DFT results

PET-MAD (a learned potential) predicts that a Cu Σ3(111) grain boundary with a vacancy at the loose site has a grain boundary segregation energy per defect of -1.19 eV, a grain-boundary energy γGB of 0.0283 J/m^2 and an excess free volume of -0.000264 angstrom. PET-MAD (a learned potential) predicts that a Σ13(510) grain boundary in Cu (second structure) with substitutional C at the tight site has a grain boundary segregation energy per defect of -0.778 eV, a grain-boundary energy γGB of 0.655 J/m^2 and an excess free volume of 0.372 angstrom. r2SCAN meta-GGA predicts that the Mo Σ3(111) GB with O interstitials at sites 1 and 3 in a 2× supercell has a grain boundary segregation energy per defect of -2.00 eV, an excess free volume of 0.667 angstrom and a grain boundary specific resistivity of 1.088 fΩ m². r2SCAN meta-GGA predicts that the Ru (101̄2) GB with a vacancy at the compressed site has a grain boundary segregation energy per defect of -2.11 eV, a grain-boundary energy γGB of 1.65 J/m^2, an excess free volume of 0.324 angstrom and a grain boundary specific resistivity of 0.4887 fΩ m². r2SCAN (our DFT code, on a learned potential's structure, coarse mesh) gives a Σ3(111) grain boundary in Mo with O in hole 1 and S in hole 3 and its roomy atom taken out a grain boundary segregation energy per defect of -2.44 eV and a grain-boundary energy γGB of -1.65 J/m^2. PET-MAD (a learned potential) predicts that a Σ27(552) grain boundary in Mo with its tight atom taken out has a grain boundary segregation energy per defect of -2.37 eV, a grain-boundary energy γGB of 2.10 J/m^2 and an excess free volume of 0.231 angstrom. r2SCAN meta-GGA predicts that the Rh Σ3(111) GB with interstitial H at site 1 has a grain boundary segregation energy per defect of -0.0548 eV, a grain-boundary energy γGB of -0.0394 J/m^2 and an excess free volume of 0.257 angstrom. PET-OMATPES (a learned potential) predicts that the Co Σ5(310) GB with S and B interstitials at sites 1 and 3, respectively has a grain boundary segregation energy per defect of -2.09 eV, a grain-boundary energy γGB of -1.98 J/m^2 and an excess free volume of 0.872 angstrom. r2SCAN (VASP, on a learned potential's structure, coarse mesh) gives a Σ19(116) Ir grain boundary in its second form containing a compressed-site monovacancy a grain boundary segregation energy per defect of -1.21 eV and a grain-boundary energy γGB of 2.11 J/m^2. LDA (Quantum ESPRESSO, on a learned potential's structure) predicts that the Ru(101̄4) GB with C_i at site 1 has a grain boundary segregation energy per defect of -1.66 eV and a grain-boundary energy γGB of 1.07 J/m^2. r2SCAN meta-GGA predicts that a (11-22) grain boundary in Ru with O in hole 1 has a grain boundary segregation energy per defect of -0.376 eV, a grain-boundary energy γGB of 0.53 J/m^2, an excess free volume of 0.342 angstrom and a grain boundary specific resistivity of 0.5447 fΩ m². PET-MAD (a learned potential) gives a Σ17(530) grain boundary in W with B in hole 1, in a 2-fold cell a grain boundary segregation energy per defect of -3.36 eV, a grain-boundary energy γGB of 1.54 J/m^2 and an excess free volume of 0.331 angstrom. PET-MAD (a learned potential) predicts that the Rh Σ3(111) grain boundary with S substituted at the loose site and P at the tight site (2× supercell) has a grain boundary segregation energy per defect of -1.14 eV, a grain-boundary energy γGB of -2.86 J/m^2 and an excess free volume of 1.90 angstrom. PET-MAD (a learned potential) predicts that the (110) twist grain boundary (Σ = 3) of Cu with O inserted interstitially in cavity 1 has a grain boundary segregation energy per defect of -0.683 eV, a grain-boundary energy γGB of 0.364 J/m^2 and an excess free volume of 0.456 angstrom. PET-MAD (a learned potential) predicts that a Σ13(510) grain boundary in Rh with B in hole 3 and B for its tight atom has a grain boundary segregation energy per defect of -0.943 eV and an excess free volume of 0.545 angstrom. PET-MAD (a learned potential) gives the W Σ13(510) GB with two Cl interstitials (sites 1 and 2) a grain boundary segregation energy per defect of -3.05 eV, a grain-boundary energy γGB of -1.60 J/m^2 and an excess free volume of 1.18 angstrom. PET-MAD (a learned potential) gives the Mo Σ3(112) GB with interstitial S (site 1) and two Mo vacancies (large-volume and small-volume sites) in a 2× supercell a grain boundary segregation energy per defect of -1.45 eV and an excess free volume of 0.788 angstrom. r2SCAN (our DFT code, on a learned potential's structure, coarse mesh) predicts that a Σ5(210) grain boundary in Rh with Si in hole 1 and Si in hole 2 has a grain boundary segregation energy per defect of -0.647 eV and a grain-boundary energy γGB of 0.178 J/m^2. r2SCAN meta-GGA predicts that a (101̄2) grain boundary in ruthenium with sulfur replacing the host atom at the compressed site has a grain boundary segregation energy per defect of -1.79 eV, a grain-boundary energy γGB of -0.665 J/m^2, an excess free volume of 0.620 angstrom and a grain boundary specific resistivity of 0.5044 fΩ m². r2SCAN meta-GGA predicts that a Σ19(331) grain boundary in Cu with S for its roomy atom, in a 2-fold cell has a grain boundary segregation energy per defect of -0.741 eV, a grain-boundary energy γGB of 0.49 J/m^2, an excess free volume of 0.760 angstrom and a grain boundary specific resistivity of 0.6577 fΩ m². PET-MAD (a learned potential) gives the Cu Σ5(210) GB with interstitial C (site 2) and substitutional S (large-volume site) a grain boundary segregation energy per defect of -0.0369 eV, a grain-boundary energy γGB of 0.889 J/m^2 and an excess free volume of 2.01 angstrom. PET-MAD (a learned potential) predicts that a Σ5 twist (100) grain boundary in Cu with S in hole 1 and O in hole 2 and O for its tight atom has a grain boundary segregation energy per defect of -0.222 eV, a grain-boundary energy γGB of 0.487 J/m^2 and an excess free volume of 1.18 angstrom. PET-MAD (a learned potential) gives the Σ3(112) copper grain boundary containing carbon in interstice 1 and oxygen in interstice 2 a grain boundary segregation energy per defect of -0.403 eV, a grain-boundary energy γGB of -0.171 J/m^2 and an excess free volume of 0.790 angstrom. LDA (Quantum ESPRESSO, on a learned potential's structure) gives a Σ9(221) rhodium grain boundary with chlorine in interstice 1 and silicon in interstice 2 a grain boundary segregation energy per defect of -1.39 eV.